First-principles data

* Co at the Σ7 (21-30)[0001] symmetric tilt grain boundary in hcp Ru, one solute atom per 0.61 nm²: RPBE (remark: the same calculation in r2SCAN missed its lab check) segregation energy at the most stable site, relative to a substitutional site in bulk Ru (negative = favorable segregation) -0.42 eV